scalar-relativistic MP2 run on isolated neutral V–I atom pair, lowest electronic state found, relative to the separated-atom limit (remark: not checked against measurements) finished: interaction energy (0.9 Å apart) = 264.9 eV, interaction energy (1 Å apart) = 176.3 eV, interaction energy (1.1 Å apart) = 115.9 eV, interaction energy (1.2 Å apart) = 76.53 eV, interaction energy (1.3 Å apart) = 50.95 eV, interaction energy (1.4 Å apart) = 33.80 eV
r²SCAN+rVV10//rev-vdW-DF2 run on the reaction MoH(Cp)* → MoH* + (Cp)* on Mo(321) (remark: the same calculation in rev-vdW-DF2 missed its lab check; only an estimate, as no saddle converged) finished: activation barrier from the adsorbed reactant = 1.44 eV